reaction Al(N(CH3)2)3* + ZrCp2Cl2* → Al(N(CH3)2)3Cl* + ZrCp2Cl* on Al-terminated D023-ZrAl3(110)
functional: r2SCAN+rVV10//rev-vdW-DF2
remark: this method puts whole depositions too far uphill
reaction energy (each species adsorbed separately): -0.09 eV

HfZrO4 (Pc), Ga_Hf-W_Hf complex, polar orthorhombic phase, Hf and Zr in alternate (001) planes, charge -1, spin 1, about C1 symmetry, nucleus: Zr with 7 O at 2.08 to 2.29 Å, 3.38 Å from the atom with the most spin
functional: PBEsol on HSE06 geometries
remark: hardly checked against measurements for such a metal; the isotropic part lacks core polarization
axial ⁹¹Zr hyperfine coupling b (A∥ = a + 2b): -0.56 MHz

aqueous scission of the silicon–oxygen bond in Si(OSiH3)2F-OSiH3 (a molecular model for SiO2) by H3PO4 in the presence of H3O⁺, 3 further explicit waters, etchant at 1 mol/L, its parts already together, associative path
functional: r2SCAN-D4/SMD//B3LYP-D4
remark: this method missed its lab check; the change with temperature is unreliable
log10 of the Eyring rate per bond in s⁻¹ (80 °C, 1 mol/L of preassociated etchant): 0.6
log10 of the Eyring rate per bond in s⁻¹ (160 °C, 1 mol/L of preassociated etchant): 0.8

isolated slab with 6 metal-atom layers built from bulk Fm-3m ZrO2 in the (100) orientation, with 2 H2O taken up on each face per 26 Å² cell
functional: HSE06 on r2SCAN+rVV10 geometries
remark: not checked against measurements; the film left that phase as it relaxed, and what it became depends on the search
excess energy per surface area (mean of both faces, relative to the crystal and free H2O at 0 K): -0.316 J/m²
energy relative to the bulk monoclinic (P21/c) phase and free H2O at 0 K: 85.1 meV per cation

non-crystalline Ga-Zn oxide of metal composition Ga:Zn = 1:5, O atom (neighbours Zn at 1.88 Å (which has 3 O), Ga at 1.94 Å (4 O), Zn at 2.13 Å (5 O), Zn at 2.15 Å (4 O); 2.12 Å from the defect) at an O vacancy (charge +2; the missing O was bonded to 4 Zn; nearest metals Zn at 1.9 Å, Zn at 2.0 Å, Zn at 2.3 Å, Zn at 2.4 Å and Ga at 2.9 Å)
functional: r2SCAN
remark: not checked against measurements; a learned potential made the glass; without the cell's charged background, about 0.2 eV higher per unit of positive charge; with the core hole its sign may differ
initial-state O 1s binding-energy shift (relative to its element's mean in the defect-free film): 0.73 eV
initial-state O 1s binding-energy shift (relative to the same atom without the defect): 0.77 eV

amorphous In-Ga-Zn-O (In:Ga:Zn = 2:3:1), Ga atom (bonded to 4 O; 2.65 Å from the defect) at an O vacancy (charge +2; the missing O was bonded to 2 In, 1 Ga and 1 Zn; nearest metals In at 2.0 Å, Zn at 2.0 Å, In at 2.4 Å, Ga at 2.6 Å and Ga at 3.6 Å)
functional: LAK on r2SCAN geometries
remark: such values missed their lab check; a learned potential made the glass
quadrupole coupling C_Q of ⁷¹Ga: 12.8 MHz

amorphous HfO2 on amorphous SiO2, O atom (bonded to 3 Hf at 1.92 to 2.13 Å; 3.9 Å from the defect's centre; 3.2 Å into the amorphous HfO2 from the other interface) at an O vacancy (charge +2; 5.5 Å into the amorphous HfO2 from the interface) in a stack
functional: r2SCAN ΔSCF on HSE06 geometries
remark: atoms' shifts narrowly missed their lab check; one small model of the interface
core-level O 1s binding-energy shift (relative to the same atom without the defect): 0.67 eV

an extra Au atom in hydrogenated amorphous silicon carbonitride (SiCN:H) with 39% H, mean over cells' lowest sites
functional: DD-PBE0 on r2SCAN geometries
remark: not checked against measurements; the glass is a bond-switching model
transition level above valence band (+1/-1): 2.61 eV